Computed values

RPBE predicts that O at a vacancy of Pt near Pt on Al's site in trigonal Al3Pt2 [#164] (replacing one 1a Al atom) (remark: not checked against measurements) has a formation energy referenced to interstitial O beside a vacancy on the 1an Al site of -0.50 eV.